DFT results

Within r2SCAN on r2SCAN+rVV10 geometries, a slab model of the orthorhombic Pca21 HfO₂ (001) surface (free-standing, 6 cation layers) (polar c axis, 1×2 supercell, 3 F⁻ adsorbed on the positive surface and as many O replaced by F on the negative surface per 52 Å² cell) (remark: not checked against measurements; includes the effect of the field from its faces' net charge; it may have no barrier to the lower form; rough, as the bare film leaves this phase; only metastable) is found to have an energy of reaction of HF with the clean slab to give surface charges and H₂O, per charge pair (negative if downhill) of -2.250 eV.

Within r2SCAN+rVV10, a slab model of the orthorhombic Pca21 ZrO₂ (011) surface (free-standing, 6 cation layers) (polar axis along c, 3 H₂O adsorbed on each surface and 1 H⁺ transferred from the positive to the negative surface per 38 Å² cell) (remark: not checked against measurements; rough, as the bare film leaves this phase) is found to have a total adsorption energy E_ads of H₂O per cell, referenced to the clean film (negative = exothermic) of -7.479 eV.

an isolated slab with 8 metal-atom layers built from bulk P42/nmc Hf₀.₅Zr₀.₅O₂ in the (112) orientation (indexed on a 3.6 × 3.6 × 5.2 Å cell, Hf and Zr in alternate planes, with 1 × (3 O replaced by 2 N) on each face per 37 Å² cell) was studied in r2SCAN+rVV10 (remark: not checked against measurements; it may have no barrier to the lower form; rough, as the bare film leaves this phase; only metastable), where its ΔE per 3 O → 2 N substitution (vs. bare film, NH₃ in, H₂O out, negative if favorable) equals 4.906 eV.